Q: What does GGA-PBE give for Ti2CN (Imm2)?
A: The calculated density is 4.891 g cm⁻³, the ⟨dNN⟩ is 2.161 Å, the lattice parameter a is 2.967 Å, the b-axis lattice constant is 5.418 Å, the c-axis lattice parameter is 5.143 Å and the average distance from the Ti site to its 6 nearest neighbors is 2.184 Å.

Task: estimate the r²SCAN result for In6GaNAs6 (R3m).
Answer: calculated density 5.553 g cm⁻³, ⟨dNN⟩ 2.519 Å, lattice parameter a 4.197 Å, c-axis lattice parameter 71.86 Å and average distance from the N site to its 4 nearest neighbors 2.385 Å

Q: What does GGA-PBEsol give for Sn2SiGeTe8 (Imm2)?
A: The calculated density is 6.034 g cm⁻³, the ⟨dNN⟩ is 2.780 Å, the lattice parameter a is 9.532 Å, the b-axis lattice constant is 9.652 Å, the c-axis lattice parameter is 8.130 Å and the mean radius of the first coordination shell around the tellurium site is 2.966 Å.

Task: estimate the GGA-PBEsol result for Ti2NiSi (I-4m2).
Answer: calculated density 5.590 g cm⁻³, ⟨dNN⟩ 2.540 Å, lattice parameter a 3.592 Å, c-axis lattice parameter 8.406 Å and average distance from the Ti site to its 12 nearest neighbors 2.689 Å

Q: What does GGA-PBEsol give for Ni2ZnCu (Fm-3m)?
A: The calculated density is 9.177 g cm⁻³, the ⟨dNN⟩ is 2.437 Å, the lattice parameter a is 5.628 Å and the average distance from the Cu site to its 8 nearest neighbors is 2.437 Å.

Q: What does PBE+D3(BJ) give for ordered ReS1.5Te0.5 (Imm2)?
A: The calculated density is 8.910 g cm⁻³, the ⟨dNN⟩ is 2.440 Å, the lattice parameter a is 3.122 Å, the b-axis lattice constant is 25.75 Å, the c-axis lattice parameter is 5.527 Å and the average distance from the Re site to its 6 nearest neighbors is 2.493 Å.

Task: estimate the GGA-PBEsol result for BAl2As3 (P3m1).
Answer: calculated density 4.042 g cm⁻³, ⟨dNN⟩ 2.267 Å, lattice parameter a 3.801 Å, c-axis lattice parameter 9.509 Å and mean radius of the first coordination shell around the arsenic site 2.334 Å

Task: estimate the GGA-PBEsol result for YAgZnP2 (P3m1).
Answer: calculated density 5.767 g cm⁻³, ⟨dNN⟩ 2.541 Å, lattice parameter a 4.046 Å, c-axis lattice parameter 6.581 Å and average distance from the Y site to its 12 nearest neighbors 3.101 Å